{"compound": "HfPt2Au", "system": "(110) thin film, thickness ≈ 12 Å, Cu substituted for the outermost Au", "method": "hybrid DFT (HSE06)", "work function φ [eV]": 4.52}
{"compound": "tetragonal ZrTi3N4(100)", "space_group": "I4/mmm", "system": "film 10.8 angstroms in thickness", "method": "EV93", "density of states within about 0.2 eV of the Fermi energy [states/eV per atom]": 0.438}
{"compound": "LiCrSe2", "space_group": "R-3m", "system": "(11-20) surface, 7.3 Å film", "method": "DFT (r2SCAN)", "ionization potential [eV]": 5.00}
{"compound": "trigonal Sr3VSi2O8", "space_group": "P-3m1", "method": "BEEF-vdW", "maximum atom-resolved spin moment [μB]": 2.576}
{"compound": "monoclinic Bi3SbTe2(010)", "space_group": "C2/c", "system": "film 7.0 angstroms in thickness", "method": "vdW-DF-cx", "work function φ [eV]": 4.26}
{"compound": "Co9Ag7", "space_group": "P3m1", "method": "hybrid DFT (HSE06)", "remark": "doubtful", "E_f [eV atom⁻¹]": 0.09}
{"compound": "AlB2-type ZrB2", "space_group": "P6/mmm", "system": "(10-11) surface, 6.5 Å film", "method": "hybrid DFT (HSE06)", "remark": "doubtful: it includes the strain energy of another functional's geometry", "surface formation energy [J m-2]": 3.09}
{"compound": "monoclinic calcium pyrovanadate(110)", "space_group": "C2/m", "system": "film 16.7 angstroms in thickness", "method": "MACE-MPA-0 (machine-learned potential)", "surface formation energy [J m-2]": 0.52}
{"compound": "chalcopyrite magnesium silicon arsenide", "space_group": "I-42d", "system": "Nb at the Mg position, 1/16 substitution", "method": "DFT (r2SCAN)", "remark": "doubtful", "substitutional energy [eV]": 2.80}
{"compound": "triclinic Ga2Al3N2P3", "space_group": "P1", "system": "Si at the Al position (site 2 of 3), 1/9 substitution", "method": "PET-MAD-S 1.6+D3(BJ) (machine-learned potential)", "substitutional energy [eV]": 0.65}
{"compound": "tetragonal Li2HgSiSe4(100)", "space_group": "I-42m", "system": "film 8.6 angstroms in thickness", "method": "hybrid DFT (HSE06)", "calculated minimum vertical band gap [eV]": 1.444}
{"compound": "hexagonal Ti4SnC2P(11-20)", "space_group": "P-6m2", "system": "film 4.7 angstroms in thickness", "method": "DFT (r2SCAN)", "surface formation energy [J m-2]": 2.28}
{"compound": "rhombohedral Rh2Cu2Zn3(0001)", "space_group": "R-3m", "system": "film 12.0 angstroms in thickness", "method": "DFT (r2SCAN)", "surface formation energy [J m-2]": 1.54}
{"compound": "rhombohedral La3AlN", "space_group": "R-3m", "system": "O at the N position, 1/7 substitution", "method": "DFT (PBEsol)", "substitutional energy [eV]": -3.09}
{"compound": "monoclinic La4AuBr5(010)", "space_group": "C2/m", "system": "film 8.1 angstroms in thickness", "method": "hybrid DFT (HSE06)", "calculated band-gap energy [eV]": 0.00}
{"compound": "tetragonal Sc2Ti2Sn2O(100)", "space_group": "I4/mmm", "system": "film 4.1 angstroms in thickness", "method": "HISS", "remark": "doubtful: it includes the strain energy of another functional's geometry", "surface formation energy [J m-2]": 1.34}
{"compound": "epsilon-ditungsten carbide", "system": "Na at the W position, 1/18 substitution", "method": "hybrid DFT (HSE06)", "substitutional energy [eV]": 1.82}
{"compound": "trigonal TiSn4S2Se8", "space_group": "P3m1", "system": "neutral S on the Se site (site 4 of 8), 45-atom simulation cell, with respect to the elemental phases", "method": "DFT (LDA)", "remark": "doubtful: it includes the strain energy of another functional's geometry", "defect formation energy [eV]": -0.29}
{"compound": "trigonal Cd5HgSeTe5", "space_group": "P3m1", "system": "neutral Te self-interstitial, 36 atoms/cell", "method": "DFT (r2SCAN)", "largest atomic shift in the host crystal [angstrom]": 1.753}
{"compound": "L12 Ni3Ge", "space_group": "Pm-3m", "system": "Sn substituting for Ge, 1 in 8", "method": "WC", "density of states within about 0.4 eV of the Fermi energy [states/eV per atom]": 0.728}
{"compound": "tetragonal Hf3Si2", "space_group": "P4/mbm", "method": "r²SCAN+SOC", "density of states within about 0.4 eV of the Fermi energy [states/eV per atom]": 0.624}
{"compound": "monoclinic Ca3Ga4Al2", "space_group": "C2/m", "system": "neutral Al on the Ca site (12-fold site), 27-atom simulation cell, with respect to the elemental phases", "method": "DFT (PBEsol)", "defect formation energy [eV]": 2.46}
{"compound": "monoclinic Ir4Rh", "space_group": "C2/m", "system": "Ag at the Rh position, 1/6 substitution", "method": "HSE03", "density of states within about 0.4 eV of the Fermi energy [states/eV per atom]": 0.818}
{"compound": "cubic CsRbTe", "space_group": "F-43m", "system": "neutral Cs vacancy, 24 atoms/cell", "method": "DFT (LDA)", "cell spin magnetic moment [μB]": 0.998, "maximum atom-resolved spin moment [μB]": 0.068}